Relaxed structures from a DFT study of these cases:
- a Ga vacancy with added H near the interface of Al2SiO5 on GaN(0001)
- a Ga vacancy near the interface of Al2SiO5 on GaN(0001)

They can include metastable forms and reference structures, such as a clean host or a free molecule. Learned potentials proposed many of the starting structures, and made any amorphous part.

A periodic cell (Al30Ga74H5N75O76Si15, charge +1, net moment 1 μB), relaxed in r2SCAN:
275
Lattice="11.4785 0 0 -0.4415 11.47 0 0.5053 -0.5656 23.5528" pbc="T T T"
N 3.592 0.925 0.022
N 7.244 8.609 0.036
N 0.999 10.138 0.033
N 0.474 1.665 0.056
N 2.701 3.964 0.08
N 8.08 5.556 0.074
N 10.287 7.848 0.056
N 9.388 10.875 0.072
Ga 8.463 0.726 0.491
Ga 5.389 1.494 0.487
Ga 7.577 3.735 0.538
Ga 3.642 7.536 0.523
Ga 5.854 9.837 0.548
Ga 10.691 3.006 0.639
Ga 4.512 4.516 0.57
Ga 1.419 5.295 0.615
Ga 9.884 6.006 0.597
Ga 6.704 6.831 0.612
Ga 0.589 8.335 0.645
Ga 2.822 10.556 0.577
Ga 2.249 2.192 0.678
Ga 8.944 9.084 0.71
Ga -0.324 11.381 0.709
N 8.478 0.69 2.478
N 5.402 1.445 2.473
N 7.606 3.742 2.509
N 4.515 4.499 2.55
N 3.621 7.564 2.53
N 5.855 9.885 2.519
N 2.762 10.622 2.546
N 2.298 2.192 2.607
N 10.697 2.981 2.59
N 1.43 5.295 2.571
N 9.835 6.041 2.561
N 6.731 6.813 2.579
N 0.567 8.336 2.582
N 8.956 9.103 2.631
N -0.338 11.38 2.631
Ga 5.843 3.227 3.141
Ga 4.952 6.291 3.141
Ga 6.722 0.19 3.158
Ga 3.65 0.927 3.185
Ga 0.534 1.702 3.24
Ga 8.918 2.469 3.163
Ga 2.75 3.997 3.172
Ga 11.148 4.767 3.203
Ga 8.058 5.525 3.161
Ga 1.884 7.062 3.211
Ga 10.281 7.818 3.218
Ga 7.165 8.603 3.184
Ga 4.087 9.348 3.152
Ga 1.011 10.117 3.225
Ga 9.358 10.901 3.214
N 6.727 0.188 5.128
N 8.931 2.466 5.127
N 5.846 3.231 5.107
N 2.742 3.991 5.138
N 8.06 5.524 5.128
N 4.958 6.294 5.129
N 7.166 8.604 5.144
N 4.082 9.36 5.124
N 3.639 0.936 5.153
N 0.545 1.698 5.192
N 11.152 4.76 5.157
N 1.869 7.06 5.163
N 10.276 7.831 5.173
N 0.998 10.122 5.181
N 9.373 10.895 5.165
Ga 4.515 4.511 5.709
Ga 6.73 6.808 5.709
Ga 3.649 7.571 5.734
Ga 11.582 -0.088 5.819
Ga 8.491 0.693 5.784
Ga 5.399 1.459 5.766
Ga 2.316 2.212 5.8
Ga 10.694 2.979 5.779
Ga 7.606 3.738 5.751
Ga 1.437 5.273 5.784
Ga 9.829 6.039 5.763
Ga 0.564 8.343 5.816
Ga 8.936 9.106 5.779
Ga 5.836 9.873 5.772
Ga 2.764 10.622 5.807
N 4.452 4.311 7.645
N 8.504 0.69 7.74
N 5.387 1.466 7.724
N 10.7 2.979 7.736
N 7.609 3.734 7.716
N 1.433 5.276 7.743
N 9.835 6.04 7.713
N 6.781 6.824 7.671
N 3.495 7.715 7.659
N 8.936 9.099 7.739
N 5.831 9.878 7.736
N 11.573 -0.096 7.79
N 2.305 2.205 7.78
N 0.57 8.36 7.78
N 2.752 10.624 7.782
H 5.853 6.545 7.995
Ga 6.73 0.203 8.345
Ga 8.078 5.515 8.309
Ga 3.645 0.933 8.412
Ga 0.518 1.695 8.394
Ga 8.946 2.471 8.375
Ga 5.862 3.236 8.387
Ga 2.713 4.008 8.423
Ga 11.148 4.758 8.361
Ga 1.862 7.038 8.418
Ga 10.27 7.825 8.359
Ga 7.166 8.616 8.361
Ga 4.093 9.367 8.45
Ga 9.357 10.872 8.421
Ga 0.994 10.142 8.471
N 8.076 5.546 10.23
N 6.712 0.225 10.268
N 8.946 2.495 10.338
N 5.814 3.265 10.321
N 11.17 4.757 10.314
N 1.889 7.054 10.341
N 10.297 7.814 10.294
N 7.143 8.577 10.292
N 3.638 0.918 10.383
N 0.497 1.693 10.357
N 2.734 4.005 10.379
N 4.069 9.306 10.389
N 9.308 10.86 10.402
N 0.977 10.175 10.485
N 4.931 6.26 10.696
Ga 5.404 1.454 10.949
Ga 2.277 2.195 10.897
Ga 7.6 3.796 10.868
Ga 9.837 6.042 10.864
Ga 6.765 6.796 10.892
Ga 0.561 8.333 10.949
Ga 5.845 9.886 10.911
Ga 8.44 0.716 10.97
Ga 10.698 3.006 10.988
Ga 1.427 5.301 10.993
Ga 8.913 9.027 11.008
Ga 11.483 -0.063 11.057
Ga 4.483 4.444 11.105
Ga 2.805 10.602 11.127
Ga 3.579 7.581 11.176
H 9.005 8.653 12.485
O 6.012 10.355 12.614
O 7.555 3.838 12.711
O 9.79 5.673 12.705
O 6.857 6.433 12.684
O 0.914 8.181 12.747
O 8.345 1.088 12.836
O 5.448 1.816 12.8
O 2.227 2.078 12.753
O 11.082 0.37 12.907
O 11.098 3.154 12.887
O 1.186 5.443 12.888
O 3.54 7.126 12.95
O 3.303 10.398 12.882
O 4.13 4.133 12.956
Al 7.106 2.26 13.419
Al 0.609 1.772 13.528
Al 11.128 4.825 13.511
Al 8.193 5.427 13.524
Al 3.855 2.218 13.626
Al 9.5 0.18 13.895
Al 2.154 6.62 13.852
O 8.135 10.089 14.019
Si 6.448 10.082 14.106
Si 0.536 8.81 14.185
Al 6.344 7.042 14.3
O 1.325 10.19 14.439
Si 2.868 10.765 14.381
Si 4.28 4.731 14.49
O 10.48 8.877 14.49
O 3.454 0.862 14.636
O 8.12 7.023 14.632
O 5.936 8.651 14.628
O 5.568 5.579 14.837
O 8.783 4.461 14.873
Al 8.825 8.629 14.867
O 7.097 2.412 15.086
O 2.958 5.494 15.136
O 1.144 7.532 15.087
O 6.469 -0.274 15.162
O 0.79 1.738 15.199
O 4.087 3.222 15.168
O 11.202 5.24 15.283
O 9.726 0.762 15.469
O 3.55 10.257 15.845
Si 9.77 4.749 16.046
O 8.61 9.23 16.433
Al 0.088 6.755 16.453
Al 1.064 0.831 16.583
Si 6.671 2.442 16.585
Al 5.611 -0.374 16.658
Al 3.631 2.405 16.798
O 5.308 1.522 16.858
O 10.11 3.368 16.878
O 0.753 10.582 16.875
Al 9.495 1.368 17.02
O 1.776 3.511 17.008
Al 2.777 5.048 17.011
O 9.69 6.114 16.96
O 6.609 3.901 17.221
O 2.69 0.977 17.309
O 1.457 6.189 17.435
O 11.145 8.157 17.405
Al 2.652 10.634 17.393
O 7.777 1.611 17.526
Al 11.715 3.242 17.736
O 3.887 6.614 17.703
O 6.703 6.794 17.725
O 4.015 3.895 17.777
Si 8.136 9.707 17.845
O 6.524 10.138 17.76
O 11.309 1.391 17.894
Si 0.381 9.43 17.974
O 9.362 -0.275 18.238
Al 8.423 6.742 18.233
O 2.016 9.062 18.195
O 4.203 10.808 18.217
Si 5.319 6.909 18.527
Al 2.409 7.338 18.457
Al 5.577 4.093 18.606
O 8.429 8.45 18.839
O 11.315 4.109 19.191
Al 5.436 10.074 19.223
O 11.237 10.195 19.216
Al 10.745 0.149 19.262
O 8.813 5.311 19.272
O 4.961 8.312 19.285
Al 7.542 1.723 19.384
O 9.164 2.542 19.448
O 6.207 2.819 19.64
O 5.393 5.596 19.556
Si 9.747 4.092 19.672
O 7.089 0.077 19.957
O 2.069 6.966 20.058
O 10.681 0.9 20.91
O 5.354 10.028 21.087
O 1.749 -0.371 21.294
O 7.664 1.962 21.346
O 1.418 2.565 21.296
O 10.105 3.816 21.3
O 2.333 4.724 21.3
O 9.392 7.3 21.291
O 6.361 7.497 21.342
O 8.049 9.863 21.34
O 4.614 2.604 21.413
O 0.237 8.647 21.446
O 2.935 9.047 21.358
Al 9.435 2.138 21.54
Si 6.244 2.929 21.51
Al 0.459 4.229 21.546
O 6.702 4.473 21.502
Al 5.678 5.874 21.501
O 0.282 6.02 21.465
Si 2.427 6.35 21.495
O 4.059 6.677 21.505
Al 4.614 8.436 21.517
Si 6.76 10.807 21.475
Al 7.938 8.143 21.681
Al 0.834 0.99 21.752
Al 3.052 3.201 21.783
Si 10.878 7.314 21.849
Si 1.524 9.592 21.806
H 4.049 0.362 22.554
H 8.549 5.002 22.606
H 9.897 10.235 22.605
N 7.184 -0.341 23.252
N 9.47 1.933 23.434
N 6.319 2.691 23.418
N 2.318 6.522 23.367
N 11.696 4.168 23.501
N 5.482 5.717 23.531
N 4.635 8.738 23.49

A periodic cell (Al30Ga74H5N75O76Si15, charge +1, net moment 1 μB), relaxed in r2SCAN:
275
Lattice="11.4785 0 0 -0.4415 11.47 0 0.5053 -0.5656 23.5528" pbc="T T T"
N 3.614 0.923 0.045
N 8.099 5.539 0.046
N 10.325 7.839 0.05
N 1.037 10.136 0.034
N 0.495 1.664 0.058
N 2.718 3.956 0.098
N 9.42 10.868 0.066
N 4.977 6.276 0.353
Ga 8.502 0.727 0.493
Ga 5.416 1.468 0.507
Ga 7.59 3.717 0.541
Ga 9.906 5.999 0.616
Ga 6.79 6.84 0.645
Ga 3.607 7.589 0.582
Ga 5.916 9.839 0.569
Ga 2.84 10.579 0.626
Ga 2.264 2.183 0.709
Ga 10.714 3 0.655
Ga 4.498 4.438 0.671
Ga 1.452 5.295 0.654
Ga 0.612 8.338 0.671
Ga 8.971 9.08 0.702
Ga -0.298 11.379 0.719
N 8.5 0.686 2.473
N 5.424 1.435 2.485
N 7.621 3.735 2.506
N 5.883 9.877 2.523
N 2.314 2.188 2.627
N 10.715 2.978 2.595
N 4.524 4.479 2.611
N 1.452 5.294 2.593
N 9.851 6.036 2.563
N 6.763 6.81 2.592
N 3.634 7.574 2.558
N 0.585 8.334 2.595
N 8.974 9.097 2.618
N 2.783 10.618 2.571
N -0.317 11.373 2.634
Ga 6.747 0.185 3.179
Ga 3.671 0.927 3.22
Ga 8.935 2.465 3.178
Ga 5.866 3.213 3.187
Ga 2.758 3.988 3.236
Ga 11.165 4.764 3.226
Ga 8.078 5.51 3.188
Ga 4.972 6.286 3.179
Ga 10.294 7.815 3.238
Ga 7.191 8.6 3.213
Ga 4.115 9.352 3.197
Ga 9.377 10.894 3.225
Ga 0.55 1.695 3.264
Ga 1.898 7.06 3.254
Ga 1.028 10.114 3.256
N 6.74 0.181 5.137
N 8.943 2.459 5.131
N 5.857 3.228 5.131
N 8.07 5.514 5.133
N 4.968 6.292 5.13
N 4.098 9.353 5.148
N 3.651 0.93 5.172
N 0.557 1.691 5.204
N 2.753 3.99 5.173
N 11.159 4.757 5.167
N 1.885 7.057 5.186
N 10.285 7.825 5.182
N 7.177 8.602 5.152
N 1.011 10.116 5.197
N 9.385 10.885 5.169
Ga 6.724 6.797 5.741
Ga 11.592 -0.095 5.84
Ga 8.502 0.686 5.799
Ga 5.413 1.459 5.797
Ga 2.329 2.21 5.833
Ga 10.704 2.973 5.795
Ga 7.616 3.73 5.774
Ga 4.531 4.519 5.801
Ga 1.446 5.27 5.814
Ga 9.831 6.033 5.786
Ga 3.671 7.558 5.798
Ga 0.575 8.336 5.843
Ga 8.942 9.096 5.806
Ga 5.851 9.868 5.802
Ga 2.779 10.615 5.838
N 6.911 6.859 7.642
N 8.508 0.682 7.747
N 5.4 1.462 7.741
N 10.704 2.968 7.744
N 7.617 3.721 7.725
N 4.49 4.428 7.694
N 9.845 6.029 7.728
N 3.539 7.676 7.696
N 11.579 -0.103 7.802
N 2.308 2.201 7.795
N 1.435 5.272 7.757
N 0.569 8.351 7.795
N 8.942 9.096 7.758
N 5.838 9.878 7.757
N 2.761 10.616 7.802
Ga 8.067 5.501 8.323
Ga 6.73 0.203 8.363
Ga 3.654 0.933 8.416
Ga 0.531 1.69 8.401
Ga 8.945 2.464 8.381
Ga 5.827 3.276 8.37
Ga 2.774 4.023 8.397
Ga 11.16 4.746 8.367
Ga 1.891 7.038 8.418
Ga 10.274 7.816 8.376
Ga 7.157 8.609 8.393
Ga 9.361 10.869 8.432
Ga 4.099 9.334 8.462
Ga 1.001 10.13 8.482
H 4.814 6.223 9.454
N 8.065 5.538 10.243
N 6.715 0.219 10.288
N 8.945 2.485 10.342
N 5.813 3.259 10.317
N 11.161 4.748 10.316
N 1.887 7.056 10.349
N 10.297 7.806 10.313
N 7.14 8.572 10.328
N 3.638 0.918 10.386
N 0.497 1.682 10.366
N 2.73 4 10.367
N 4.071 9.305 10.41
N 9.307 10.854 10.405
N 4.912 6.26 10.474
N 0.976 10.163 10.5
Ga 5.403 1.461 10.942
Ga 2.28 2.2 10.885
Ga 7.592 3.783 10.86
Ga 9.825 6.031 10.859
Ga 6.723 6.777 10.884
Ga 5.843 9.888 10.938
Ga 8.444 0.71 10.975
Ga 10.694 2.997 10.977
Ga 1.427 5.295 10.965
Ga 0.566 8.32 10.967
Ga 8.914 9.021 11.022
Ga 11.48 -0.074 11.054
Ga 4.486 4.469 11.052
Ga 2.806 10.604 11.119
Ga 3.606 7.552 11.159
H 9.056 8.707 12.509
O 7.55 3.82 12.707
O 9.77 5.66 12.704
O 6.807 6.397 12.674
O 5.968 10.355 12.652
O 8.341 1.07 12.845
O 5.443 1.809 12.808
O 2.223 2.068 12.752
O 0.902 8.184 12.795
O 11.063 0.352 12.906
O 11.09 3.144 12.885
O 4.138 4.155 12.902
O 1.159 5.465 12.856
O 3.529 7.117 12.933
O 3.268 10.494 12.896
Al 7.104 2.249 13.415
Al 0.595 1.757 13.503
Al 11.126 4.821 13.475
Al 8.164 5.429 13.496
Al 3.854 2.238 13.595
Al 2.095 6.683 13.795
Al 9.487 0.158 13.903
Si 6.414 10.066 14.136
O 8.099 10.078 14.052
Si 0.504 8.84 14.224
Al 6.325 7.039 14.28
Si 4.235 4.772 14.425
Si 2.829 10.824 14.39
O 1.293 10.231 14.453
O 8.105 7.036 14.604
O 10.453 8.923 14.558
O 3.445 0.924 14.696
O 5.897 8.634 14.652
O 5.505 5.612 14.847
O 8.673 4.476 14.884
Al 8.791 8.63 14.894
O 7.119 2.324 15.094
O 4.07 3.26 15.119
O 2.879 5.489 15.052
O 1.103 7.551 15.119
O 6.449 -0.312 15.225
O 0.738 1.664 15.174
O 11.156 5.218 15.251
O 9.7 0.691 15.503
O 3.498 10.275 15.845
Si 9.721 4.725 16.002
Al 11.523 6.733 16.455
O 8.514 9.158 16.487
Al 0.96 0.747 16.556
Si 6.633 2.404 16.57
Al 5.522 -0.344 16.665
Al 3.513 2.348 16.664
O 5.247 1.512 16.847
O 10.051 3.325 16.806
O 1.712 3.467 16.847
Al 2.697 4.999 16.878
O 9.675 6.084 16.936
O 0.671 10.506 16.886
Al 9.433 1.346 17.029
O 6.523 3.878 17.164
O 2.596 0.929 17.282
O 1.426 6.147 17.414
Al 2.565 10.603 17.378
O 3.853 6.57 17.467
O 6.736 6.81 17.532
O 11.086 8.09 17.487
O 7.73 1.64 17.587
Al 11.671 3.21 17.622
O 3.889 3.831 17.717
O 11.263 1.372 17.876
Si 8.102 9.694 17.901
O 6.503 10.185 17.892
Si 0.329 9.377 18.019
O 9.352 -0.306 18.238
Al 8.429 6.75 18.165
Si 5.297 6.881 18.208
O 1.976 9.014 18.192
O 4.122 10.774 18.212
Al 2.432 7.29 18.386
Al 5.443 4.004 18.495
O 8.375 8.415 18.889
O 11.318 4.178 19.021
O 4.877 8.184 19.078
Al 5.283 9.88 19.137
Al 10.717 0.15 19.27
O 8.791 5.336 19.271
O 5.364 5.6 19.296
O 11.211 10.185 19.25
O 9.222 2.599 19.417
Al 7.56 1.917 19.453
Si 9.807 4.149 19.614
O 6.141 2.927 19.676
O 2.234 6.925 20.016
O 7.396 0.348 20.231
O 10.693 0.938 20.906
O 5.474 10 20.938
Al 5.607 6.015 20.994
O 10.227 3.879 21.238
O 1.761 -0.361 21.296
O 1.441 2.576 21.316
O 2.432 4.705 21.32
O 9.479 7.241 21.28
O 6.396 7.528 21.25
O 3.003 9.108 21.34
O 7.728 2.472 21.369
O 0.32 8.629 21.43
O 8.134 9.812 21.35
Al 9.473 2.226 21.527
O 4.598 2.404 21.455
O 0.451 6.049 21.477
Si 2.438 6.336 21.498
Si 6.87 10.787 21.461
Si 6.149 2.99 21.588
Al 0.538 4.228 21.604
O 4.11 6.709 21.587
Al 8.009 8.099 21.628
Al 4.641 8.498 21.636
O 6.178 4.607 21.709
Al 0.84 0.997 21.754
Al 3.095 3.157 21.806
Si 1.573 9.613 21.812
Si 10.957 7.309 21.854
H 4.073 0.383 22.577
H 8.604 5.01 22.579
H 9.921 10.234 22.599
N 7.221 -0.36 23.237
N 9.497 1.939 23.418
N 2.35 6.528 23.385
N 6.31 2.682 23.459
N 11.728 4.173 23.52
N 7.78 8.021 23.546
N 4.676 8.767 23.521

A periodic cell (Al30Ga74H5N75O76Si15, charge +2), relaxed in r2SCAN:
275
Lattice="11.4785 0 0 -0.4415 11.47 0 0.5053 -0.5656 23.5528" pbc="T T T"
N 3.595 0.924 0.026
N 4.976 6.283 0.01
N 7.249 8.609 0.025
N 1.004 10.137 0.036
N 0.474 1.665 0.056
N 2.701 3.96 0.077
N 8.082 5.556 0.069
N 10.294 7.846 0.055
N 9.392 10.876 0.07
Ga 8.469 0.73 0.488
Ga 5.39 1.491 0.491
Ga 7.579 3.734 0.538
Ga 3.633 7.543 0.523
Ga 5.861 9.839 0.544
Ga 10.692 3.006 0.636
Ga 4.505 4.506 0.574
Ga 1.422 5.292 0.618
Ga 9.887 6.004 0.599
Ga 6.715 6.836 0.605
Ga 2.824 10.558 0.582
Ga 2.248 2.189 0.68
Ga 0.594 8.335 0.651
Ga 8.95 9.086 0.705
Ga -0.321 11.382 0.711
N 8.481 0.69 2.475
N 5.403 1.448 2.476
N 7.606 3.742 2.507
N 4.515 4.5 2.548
N 3.624 7.564 2.526
N 5.858 9.886 2.515
N 2.301 2.191 2.61
N 10.698 2.981 2.587
N 1.433 5.293 2.571
N 9.837 6.041 2.56
N 6.731 6.815 2.574
N 0.572 8.335 2.586
N 8.959 9.102 2.627
N 2.766 10.62 2.55
N -0.334 11.378 2.632
Ga 6.726 0.193 3.159
Ga 3.653 0.926 3.191
Ga 0.536 1.701 3.244
Ga 8.92 2.469 3.165
Ga 5.844 3.23 3.151
Ga 2.751 3.996 3.184
Ga 11.15 4.765 3.207
Ga 8.061 5.523 3.163
Ga 4.953 6.289 3.151
Ga 1.888 7.056 3.22
Ga 10.284 7.816 3.222
Ga 7.169 8.604 3.185
Ga 4.094 9.345 3.16
Ga 1.015 10.115 3.232
Ga 9.361 10.901 3.215
N 6.727 0.192 5.126
N 8.929 2.469 5.125
N 5.842 3.239 5.11
N 2.743 3.992 5.142
N 8.057 5.527 5.124
N 4.951 6.295 5.12
N 7.167 8.606 5.142
N 4.083 9.357 5.125
N 3.639 0.934 5.155
N 0.545 1.698 5.193
N 11.148 4.761 5.156
N 1.869 7.059 5.165
N 10.278 7.832 5.173
N 0.999 10.121 5.184
N 9.373 10.896 5.165
Ga 6.72 6.809 5.719
Ga 11.583 -0.087 5.825
Ga 8.491 0.696 5.788
Ga 5.396 1.467 5.776
Ga 2.317 2.215 5.811
Ga 10.692 2.98 5.785
Ga 7.604 3.741 5.759
Ga 4.509 4.518 5.776
Ga 1.434 5.272 5.793
Ga 9.826 6.041 5.77
Ga 3.646 7.57 5.79
Ga 0.567 8.343 5.828
Ga 8.937 9.108 5.785
Ga 5.835 9.878 5.776
Ga 2.764 10.62 5.816
N 8.506 0.69 7.739
N 5.39 1.473 7.725
N 10.699 2.976 7.736
N 7.608 3.733 7.715
N 4.473 4.389 7.678
N 1.434 5.271 7.743
N 9.836 6.037 7.715
N 6.78 6.825 7.668
N 3.54 7.668 7.683
N 8.94 9.097 7.741
N 5.831 9.883 7.733
N 11.577 -0.1 7.792
N 2.304 2.198 7.781
N 0.572 8.355 7.785
N 2.756 10.622 7.783
H 5.851 6.537 7.992
Ga 8.074 5.515 8.311
Ga 6.731 0.206 8.351
Ga 3.653 0.934 8.419
Ga 0.523 1.696 8.401
Ga 8.943 2.473 8.38
Ga 5.837 3.277 8.386
Ga 2.764 4.023 8.412
Ga 11.156 4.755 8.366
Ga 1.914 7.033 8.414
Ga 10.275 7.816 8.371
Ga 7.164 8.609 8.361
Ga 4.093 9.318 8.445
Ga 9.359 10.87 8.426
Ga 1.001 10.135 8.482
N 8.074 5.545 10.23
N 6.712 0.224 10.269
N 8.944 2.495 10.339
N 5.813 3.258 10.32
N 11.166 4.755 10.315
N 1.89 7.05 10.34
N 10.301 7.81 10.305
N 7.145 8.575 10.287
N 3.638 0.913 10.383
N 0.495 1.689 10.358
N 2.732 3.998 10.371
N 4.069 9.303 10.386
N 9.308 10.86 10.4
N 0.979 10.169 10.491
N 4.93 6.25 10.631
Ga 2.278 2.196 10.896
Ga 7.591 3.794 10.864
Ga 9.832 6.038 10.871
Ga 6.731 6.785 10.861
Ga 5.841 9.884 10.905
Ga 8.439 0.718 10.971
Ga 5.401 1.458 10.95
Ga 10.697 3.004 10.99
Ga 1.429 5.294 10.983
Ga 0.572 8.326 10.959
Ga 8.908 9.029 11.005
Ga 11.484 -0.065 11.059
Ga 4.484 4.469 11.083
Ga 3.611 7.551 11.15
Ga 2.811 10.596 11.131
H 9.017 8.68 12.488
O 6.014 10.341 12.611
O 7.54 3.842 12.71
O 9.786 5.665 12.71
O 6.883 6.472 12.674
O 8.34 1.087 12.835
O 5.444 1.809 12.804
O 2.222 2.066 12.751
O 0.925 8.173 12.761
O 11.076 0.366 12.906
O 11.096 3.152 12.888
O 4.117 4.127 12.942
O 1.186 5.445 12.88
O 3.544 7.144 12.945
O 3.305 10.417 12.889
Al 7.098 2.258 13.418
Al 0.606 1.768 13.526
Al 11.135 4.823 13.507
Al 8.186 5.413 13.521
Al 3.85 2.221 13.62
Al 2.141 6.638 13.835
Al 9.496 0.179 13.891
O 8.126 10.086 14.028
Si 6.437 10.08 14.109
Si 0.535 8.815 14.193
Al 6.32 7.046 14.29
O 1.321 10.199 14.44
Si 2.863 10.777 14.387
Si 4.268 4.732 14.471
O 10.475 8.88 14.488
O 8.104 7.024 14.618
O 5.924 8.652 14.64
O 3.446 0.875 14.651
O 5.565 5.573 14.809
O 8.759 4.465 14.884
Al 8.822 8.631 14.864
O 7.108 2.398 15.087
O 2.952 5.502 15.122
O 1.14 7.537 15.095
O 6.46 -0.273 15.162
O 0.772 1.733 15.2
O 4.083 3.229 15.163
O 11.194 5.237 15.28
O 9.722 0.745 15.471
O 3.544 10.264 15.85
Si 9.763 4.746 16.043
O 8.601 9.194 16.445
Al 0.085 6.754 16.452
Al 1.055 0.824 16.581
Si 6.67 2.44 16.581
Al 5.599 -0.371 16.655
Al 3.62 2.401 16.783
O 5.304 1.524 16.859
O 10.101 3.366 16.878
O 0.745 10.576 16.878
Al 9.492 1.37 17.014
O 1.77 3.507 16.991
Al 2.768 5.042 16.986
O 9.686 6.114 16.957
O 6.605 3.901 17.214
O 2.68 0.976 17.311
O 1.457 6.184 17.433
O 11.142 8.148 17.419
Al 2.645 10.636 17.398
O 7.777 1.618 17.534
Al 11.712 3.24 17.726
O 3.893 6.626 17.681
O 6.706 6.8 17.708
O 4.004 3.896 17.768
O 6.522 10.138 17.765
O 11.3 1.391 17.893
Si 8.131 9.703 17.852
Si 0.377 9.426 17.98
O 9.36 -0.284 18.235
Al 8.425 6.746 18.223
O 2.014 9.061 18.199
O 4.199 10.809 18.22
Al 2.413 7.338 18.439
Si 5.32 6.923 18.499
Al 5.566 4.093 18.586
O 8.42 8.448 18.854
O 11.314 4.116 19.181
Al 5.433 10.077 19.221
O 11.236 10.193 19.223
Al 10.743 0.147 19.258
O 8.806 5.316 19.274
O 4.967 8.309 19.291
Al 7.538 1.735 19.384
O 9.161 2.55 19.466
O 5.396 5.605 19.536
O 6.208 2.843 19.649
Si 9.75 4.102 19.668
O 7.091 0.09 19.966
O 2.106 6.966 20.05
O 10.678 0.902 20.908
O 5.361 10.025 21.086
O 1.756 -0.367 21.298
O 1.414 2.563 21.296
O 10.113 3.834 21.299
O 2.345 4.714 21.297
O 9.41 7.285 21.291
O 6.369 7.495 21.341
O 8.055 9.864 21.339
O 7.659 1.979 21.353
O 4.607 2.564 21.416
Al 5.666 5.886 21.416
O 0.245 8.65 21.444
O 2.938 9.045 21.361
Al 9.436 2.15 21.528
Si 6.227 2.913 21.513
Al 0.467 4.224 21.543
O 6.653 4.475 21.527
O 0.335 6.036 21.471
Si 2.406 6.341 21.498
O 4.056 6.67 21.521
Al 4.612 8.439 21.514
Si 6.765 10.807 21.473
Al 7.955 8.142 21.662
Al 0.83 0.987 21.75
Al 3.052 3.186 21.779
Si 1.529 9.597 21.809
Si 10.895 7.317 21.85
H 4.051 0.363 22.558
H 8.563 5.006 22.601
H 9.903 10.238 22.603
N 7.188 -0.34 23.251
N 9.471 1.937 23.427
N 6.316 2.692 23.423
N 2.322 6.519 23.373
N 11.699 4.169 23.499
N 4.638 8.739 23.491
